DFT results

Q: What does optB88-vdW//rev-vdW-DF2 give for the reaction Hf(CH3O)(MeCp)2(CH3)(g) + SiCl4(g) → HfSi(s) + 2 cyclo[C(CH2)CHCHCHCH](g) + CO(g) + CH4(g) + 4 HCl(g) (remark: this method missed its lab check, putting depositions too far uphill)?
A: The ΔE$_{rxn}$ (electronic) is 8.76 eV, the Δ$_r$G at 200 °C, p$_i$ = 1 bar for every gas is 4.02 eV, the Δ$_r$G at 300 °C, p$_i$ = 1 bar for every gas is 3.17 eV and the Δ$_r$G at 400 °C, p$_i$ = 1 bar for every gas is 2.32 eV.

Q: What does r2SCAN molecular dynamics give for a recoiling S atom in MoS2 (2H polytype, bonded to 3 Mo, 150-atom cell at 0 K, at r2SCAN+rVV10's lattice, kicked about 3° off the line of one of its bonds, towards that neighbour, 3° from pointing at a bonded neighbour, 47° from the c axis, on a line that passes 0.1 Å from the Mo atom 2.4 Å ahead, one trajectory after a recoil of 24.8 eV)?
A: The ΔE$_{pot}$ at 444.8 fs (relative to the pristine crystal) is 14.27 eV and the ΔE$_{pot}$ at 661.67 fs (relative to the pristine crystal) is 12.33 eV.

Q: What does r2SCAN with HSE06 band edges give for a potassium interstitial in tausonite (SrTiO$_3$) (remark: a lower state may be missing)?
A: The maximum stable charge state is 1 e and the lower end of the stable charge-state range is 0.00 e.

Q: What does LAK on r2SCAN geometries give for a Ga atom (bonded to 4 O; 3.36 Å from the defect) at an O vacancy holding two H (charge +2; as one H on metal and a hydroxyl; the missing O was bonded to 3 In and 1 Zn; nearest metals In at 2.1 Å, In at 2.3 Å, Zn at 2.3 Å, In at 2.6 Å and Ga at 3.3 Å) in a-In–Ga–Zn–O with cation ratio In:Ga:Zn = 4:1:1 (remark: such values missed their lab check; a learned potential made the glass; the sign means little, as η is near 1)?
A: The C_Q(⁷¹Ga) is 17.3 MHz.